{"compound": "Hf3P2S3", "space_group": "P-62m", "system": "-3% equibiaxial strain in (0001)", "method": "DFT (PBEsol)", "density of states within about 0.2 eV of the Fermi level [states/eV per atom]": 0.178}
{"compound": "Ni2GeSi", "space_group": "Pmn21", "system": "+3% biaxial strain in the (001) plane, other dimensions held", "method": "DFT (PBEsol)", "mean distance to the nearest neighbour [Å]": 2.329, "shortest distance from Si to its first shell of neighbours [Å]": 2.283, "longest distance from Si to its first shell of neighbours [Å]": 2.431}
{"compound": "LaAgPbSb", "space_group": "P4/nmm", "method": "DFT-LDA", "energy of formation [eV/atom]": -0.6}
{"compound": "Mg3SeTe2", "space_group": "Imm2", "system": "+1.5% equibiaxial strain in (010)", "method": "DFT (PBEsol)", "energy relative to the unstrained cell [meV/atom]": 2.634, "mean in-plane stress, positive in tension [GPa]": 0.935}